Task: estimate the r2SCAN+rVV10 result for a surface O atom (bonded to 2 Al, and to Al of the adsorbate; 0.3 Å below the adsorbate-free surface's top heavy atom) beside intact adsorbed AlCl3 on clean a-Al$_{2}$O$_{3}$ slab (surface coverage 0.90 nm⁻²) (remark: one small patch, and a learned potential made the glass; partly dissociated, with a bond stretched by over 18%; a bond of the surface opens).
Answer: length of the shortest oxygen–aluminum bond 1.75 Å, maximum O–Al bond length 1.89 Å and O–Al bond length to the adsorbate 1.82 Å